Simulation summary

1. M-phase (P21/c) Hf0.5Zr0.5O2 (-111) film with 5 layers of metal ions and vacuum on both sides, Hf and Zr ordered on alternate planes, bare 1×2 slab: r²SCAN+rVV10 (remark: not checked against measurements) spacing between cation layers 1 and 2 (counted from the surface, mean of both faces) 3.162 Å, spacing between cation layers 2 and 3 (counted from the surface, mean of both faces) 3.151 Å
2. free-standing (101) slab of tetragonal (P42/nmc) ZrO2 with 5 cation layers, hkl in the 3.6 × 3.6 × 5.2 Å cell setting, 1 HF/45 Å² adsorbed on each face: r²SCAN+rVV10 (remark: not checked against measurements) spacing between cation layers 1 and 2 (counted from the surface, mean of both faces) 2.937 Å, spacing between cation layers 2 and 3 (counted from the surface, mean of both faces) 2.960 Å
3. M-phase (P21/c) HfO2 (-111) film with 5 layers of metal ions and vacuum on both sides, 1 × 3 O removed and 1 × 2 N added per 44 Å² of each surface: r²SCAN+rVV10 (remark: not checked against measurements) spacing between cation layers 1 and 2 (counted from the surface, mean of both faces) 3.095 Å, spacing between cation layers 2 and 3 (counted from the surface, mean of both faces) 3.147 Å